First-principles data

Formula & Space group & System & Theory & Result \\
\hline
Fe5 Ni1 Pd3 Pt1 (110) surface & No. 99 & 3.7 Å thick film & HSE03 & density of states N(E) averaged over approximately E_F ± 0.2 eV 0.371 states/eV per atom; near-E_F spin polarization -42.90 %; maximum spin magnetic moment on a single atom 3.601 μB \\
Ba6 Ga1 Sb2 & No. 157 & neutral Sb vacancy defect (v_Sb), 27-atom host supercell & r²SCAN & mean outward NN displacement Δr around the defect 0.051 angstrom; largest host-atom relaxation distance 0.231 angstrom \\
Fe15 Mn1 & No. 221 & neutral Fe vacancy defect (v_Fe) (site 2 of 4), 32-atom host supercell & PBEsol & density of states N(E) averaged over approximately E_F ± 0.4 eV 1.070 states/eV per atom; near-E_F spin polarization 30.56 %; cell spin magnetic moment 62.82 μB; maximum spin magnetic moment on a single atom 2.234 μB \\
Ag2 C2 N2 S1 Te1 & No. 31 & - & PBEsol & ΔE_f 0.36 eV per atom \\
In3Sn3Se8 & R-3m & neutral In vacancy (6-fold site), 28-atom cell, from the pure elements & r²SCAN & ΔE_f 1.64 eV \\
Cl1 H2 Lu1 O2 (010) surface & No. 11 & 6.9 Å thick film & PET-MAD-S 1.6 (machine-learned potential) & specific surface energy 0.61 J/m² \\
Ru3 Ti5 & No. 123 & - & HSE06 & theoretical electronic band gap 0.00 eV \\
S2 Te3 Zn5 & No. 119 & - & PET-OMat-S (machine-learned potential) & cell volume per atom 25.5 Å³/atom \\
K1 Sb2 Se4 & No. 2 & - & HSE06 & theoretical largest gap near E_F 1.499 eV; theoretical highest occupied to lowest unoccupied eigenvalue gap 1.499 eV \\
SrThBr6 & Pmma & - & HISS & theoretical electronic band gap 4.29 eV \\
Cr1 Mo2 W1 & No. 99 & Re replacing W (Re_W), on 1 of 8 sublattice sites & r²SCAN+SOC & density of states N(E) averaged over approximately E_F ± 0.4 eV 0.615 states/eV per atom \\
Ba1 O16 Ta6 & No. 38 & Se replacing O (Se_O) (site 4 of 10), on 1 of 32 sublattice sites & HSE06 & length of lattice vector a 3.898 angstrom; unit cell dimension b 10.55 angstrom; cell parameter along the c axis 15.22 angstrom; ⟨d⟩ from the doped site to its 2 NNs 2.461 angstrom; per-atom volume change ΔV/V_0 4.108 % \\
Au1 Ba1 Ge1 Zn2 & No. 107 & - & r²SCAN-L & density of states N(E) averaged over approximately E_F ± 0.4 eV 0.378 states/eV per atom \\
C2 N1 Ta1 Ti2 (10-10) surface & No. 164 & 5.3 Å thick film & r²SCAN & specific surface energy 3.62 J/m² \\
Cd2 Hg1 Se2 Te1 (010) surface & No. 8 & 6.6 Å thick film & PBEsol & ionisation energy 5.37 eV \\
Mo1 Nb1 Zr1 & No. 74 & - & PBEsol & ΔE_f -0.07 eV per atom \\